DFT results

a-HfO2 slab with 6.7 surface OH per nm², reaction O-H* + ZnEt2 → O-ZnEt* + C2H6 (ZnEt2 = diethylzinc), 1.19 nm² cell, gas at 10 Pa by transition-state theory on r2SCAN+rVV10 (remark: not checked against measurements; one patch of a glass that a learned potential made) => E_a,des of the gaseous product at 250 °C (Arrhenius) 0.20 eV, log10 of the frequency factor for desorption of the gaseous product in s⁻¹ at 250 °C 14.6, 250 °C desorption rate constant of the gaseous product, as log10(k/s⁻¹) 12.6